Computed values

At the BLYP level, BiLaNi(110) surface in F4̄3m, #216 (9.4 Å thick film) shows a surface energy of 0.60 J/m2.

At the r²SCAN level, Au₂PdSn₄(110) surface in C2/m, #12 (3.9 Å thick film) shows a surface energy of 0.71 J/m2.

According to r²SCAN, Au₄Rh(100) surface in I4/m, #87 (9.5 Å thick film) has a surface energy of 1.52 J/m2.

At the r2SCAN+rVV10 level, the (001) surface of TlMnCl3 in Pnma (14.4 Å film) shows a surface energy of 0.27 J/m2.

According to HSE, Br₃GeIn(101̄0) surface in R3̄, #148 (8.4 Å thick film) (remark: doubtful: it includes the strain energy of another functional's geometry) has a surface energy of 0.00 J/m2.

According to DFT-LDA, the (0001) surface of Ru2Co in P-3m1 (6.3 Å film) has a surface energy of 2.81 J/m2.

According to r2SCAN+SOC, Cu₂Y₃Zn₄(110) surface in C2/m, #12 (7.9 Å thick film) (remark: doubtful: it includes the strain energy of another functional's geometry) has a surface energy of 1.29 J/m2.

At the GAM level, the (001) surface of TlCO2H in Pnna (11.7 Å film) (remark: doubtful: it includes the strain energy of another functional's geometry) shows a surface energy of 0.22 J/m2.

According to GGA-PBEsol, InRhZnZr(110) surface in F4̄3m, #216 (6.9 Å thick film) has a surface energy of 1.50 J/m2.

At the SevenNet-0+D3(BJ) (machine-learned potential) level, Ba₂O₈Si₃(001) surface in P2₁/c, #14 (13.9 Å thick film) shows a surface energy of 1.17 J/m2.

At the r2SCAN+D3(BJ) level, the (11-20) surface of Ti2V4W3 in P-3m1 (8.7 Å film) (remark: doubtful: it includes the strain energy of another functional's geometry) shows a surface energy of 3.18 J/m2.

At the GGA-PBEsol level, the (11-20) surface of SrMg2F6 in P-31m (10.5 Å film) shows a surface energy of 0.68 J/m2.